DFT results

We ran r2SCAN on NaLi3BaB6O12 in R-3, No. 148 and found that its elastic stiffness constant C15 is -2.4 GPa.
We ran r2SCAN on Nb4BC2 in Cmcm, No. 63 and found that its width of the hyperbolic region is 0.00 eV and its absorptive part ε_2 of the interband dielectric function averaged from 800 to 2500 nm is 42.
We ran r²SCAN+U on Ba2NdMoO6 in P-1 and found that its mean Ba Bader volume is 23.4 Å^3, its mean Nd Bader volume is 15.9 Å^3, its mean Mo Bader volume is 9.3 Å^3 and its mean O Bader volume is 14.1 Å^3.
When Nb2MnRh9 in P4/mmm, No. 123 is calculated with r2SCAN, the volume scaling exponent of the magnetic moment is 0.68 and the inverse volume compressibility is 249 GPa.